Crystal	Space group	Theory	Elastic constant C11 [GPa]	Elastic constant C12 [GPa]	Elastic constant C13 [GPa]	Elastic constant C33 [GPa]	Elastic constant C44 [GPa]	Elastic constant C14 [GPa]
Mg3In2Se6	R3	r2SCAN+rVV10 and r2SCAN	53.5	26.6	21.3	67.8	14.5	-0.1